Pb$_{3}$Zr$_{2}$TiO$_{9}$ (Cm) by r2SCAN+rVV10 => calculated largest spacing between adjacent energy levels near the Fermi level 3.096 eV, calculated energy separation between the highest filled and lowest empty states 3.096 eV
RuPt$_{4}$Pd (P4/mmm) by DFT (PBEsol) => unit-cell parameter a 2.734 angstrom, c-axis length 11.75 angstrom, density 18.68 g/cc, mean NN distance 2.709 angstrom, Pt–neighbour distance averaged over the 12 closest atoms 2.753 angstrom
La$_{2}$FeAlO$_{6}$ (I4/m) by DFT (r2SCAN) (remark: not the ground state) => unit-cell parameter a 5.440 angstrom, c-axis length 7.781 angstrom
Ta$_{2}$NbWC$_{3}$ (R3m) by DFT (PBEsol) => mean atomic volume 12 Å^3/atom
In$_{2}$Ga$_{2}$S$_{3}$Se (Cm), atomically thin sheet, 1-layer by rev-vdW-DF2 (remark: doubtful) => ionization energy 6.5 eV
Sc8Pt4Cu2ZnCd (P2/m) by hybrid DFT (HSE06) => mean atomic volume 18 Å^3/atom
HgSb$_{2}$ (P$\bar{3}$m1), Bi$_\text{Sb}$ defect, doped with 8.33% bismuth by r2SCAN+SOC => electronic density of states near the Fermi level (within about 0.4 eV) 0.326 states/eV per atom
In$_{2}$Sb$_{4}$Se$_{4}$Te$_{5}$, Ge$_\text{Sb}$ defect (site 3 of 4) in a sheet, doped with 12.5% germanium by DFT (r2SCAN) => out-of-plane distance between the outermost atoms 7.186 angstrom, ⟨d$_{NN}$⟩ (dopant site, 6-fold coordination) 2.991 angstrom, per-atom area change ΔA/A$_{0}$ -0.531 %
In$_{3}$PSb$_{2}$ (P3m1), Va$_\text{In}^{0}$ defect (site 5 of 6), 36-atom simulation cell by DFT (r2SCAN) => average outward breathing displacement of the defect's nearest neighbours -0.678 angstrom, largest displacement of a host atom 2.437 angstrom
MgZr$_{3}$Pd$_{12}$ (P4/mmm), Mg$_\text{Pd}^{0}$ defect (site 3 of 5), supercell size: 32 atoms, reference: pure elements by r2SCAN-L (remark: doubtful: it includes the strain energy of another functional's geometry) => defect formation energy 1.0 eV
YPd4Zn8 (C2/m) by r2SCAN+rVV10 => electronic density of states near the Fermi level (within about 0.4 eV) 0.416 states/eV per atom
Ga$_{4}$Se$_{3}$S (C2/m), atomically thin sheet, 1-layer by r2SCAN+D3(BJ) (remark: doubtful) => ionization energy 6.1 eV